We ran r2SCAN on FeCoNi2 in P4/mmm and found that its E_form is -0.10 eV atom⁻¹.
We ran r2SCAN+rVV10 on Ba2GeSe in Cmcm, #63 and found that its E_form is -1.53 eV atom⁻¹.